DFT results

low-density a-InGaZnO4 (ρ = 4.75 g/cm³), O atom (bonded to 2 In and 1 Ga; to 2 In, 1 Ga and 1 Zn without the defect; 2.91 Å from the defect) at interstitial H (charge -1; as H on metal; nearest metals Ga at 1.6 Å, In at 2.9 Å, Zn at 2.9 Å, In at 3.1 Å and Zn at 3.1 Å) by HSE06 on r²SCAN geometries (remark: such values missed their lab check; a learned potential made the glass; the structure isn't a minimum in HSE06; usually not the lowest form at this charge; includes a lasting rearrangement of the glass) -> nuclear quadrupole coupling constant C_Q of ¹⁷O 4.79 MHz